DFT results

r²SCAN predicts that Sc$_2$Mo (space group #63) has a shear modulus of 21 GPa and a Young's modulus of 57 GPa.
r²SCAN predicts that Co3Sn5Si (space group C2/m) has a shear modulus of 46 GPa and a Young's modulus of 117 GPa.
r²SCAN gives Zr$_2$Mn$_3$Ni (space group #194) a shear modulus of 77 GPa and a Young's modulus of 187 GPa.
r²SCAN predicts that Ag$_3$P$_2$O$_7$ (space group #74) has a shear modulus of 19 GPa and a Young's modulus of 53 GPa.
r2SCAN+rVV10 gives orthorhombic lithium selenogallate a shear modulus of 19 GPa and a Young's modulus of 50 GPa.
r²SCAN gives cubic perovskite BaNbO$_3$ (space group #221) a shear modulus of 100 GPa and a Young's modulus of 253 GPa.
r²SCAN gives ordered Cd$_{0.25}$Zn$_{0.75}$Se (space group #215) a shear modulus of 25 GPa and a Young's modulus of 65 GPa.
r²SCAN predicts that Li$_2$AuGa (space group #216) has a shear modulus of 33 GPa and a Young's modulus of 85 GPa.
r²SCAN predicts that Ca$_3$ZnAl$_4$O$_{10}$ (space group #29) has a shear modulus of 60 GPa and a Young's modulus of 151 GPa.
r²SCAN gives Ba3Mo2O8 (space group C2/c) a shear modulus of 23 GPa and a Young's modulus of 60 GPa.
r²SCAN predicts that Ba$_6$Pd$_2$Ag (space group #162) has a shear modulus of 8 GPa and a Young's modulus of 21 GPa.
r²SCAN gives MgGaAlO$_4$ (space group #74) a shear modulus of 115 GPa and a Young's modulus of 291 GPa.
r2SCAN+rVV10 gives cesium hydrogen sulfide (CsSH) (space group #87) a shear modulus of 12 GPa and a Young's modulus of 29 GPa.
r²SCAN predicts that Pd7Te (space group Fm-3m) has a shear modulus of 26 GPa and a Young's modulus of 75 GPa.
r²SCAN gives ZrRh$_7$ (space group #225) a shear modulus of 136 GPa and a Young's modulus of 347 GPa.
r²SCAN gives Sc$_{31}$TiAg$_{32}$ (space group #229) a shear modulus of 32 GPa and a Young's modulus of 85 GPa.